First-principles data

Task: estimate the r2SCAN+rVV10 result for the reaction O-[C6H12BO2]* + MoCl5 → O-MoCl4* + [C6H12BO2]Cl at a full inhibitor layer of pinacolborane (bound by HBpin + H* → BC6H12O2* + H2; 2.8 per nm²), less one molecule per cell, on a-SiO2 (4.1 OH/nm²) (supercell area of 1.45 nm²) (remark: one patch of a glass that a learned potential made; the slab has a lower form).
Answer: d(B–Cl) of the reacting pair at the TS 1.90 angstrom, d(Mo–O) of the reacting pair at the TS 2.05 angstrom, d(B–O) of the reacting pair at the TS 2.08 angstrom and d(Mo–Cl) of the reacting pair at the TS 2.51 angstrom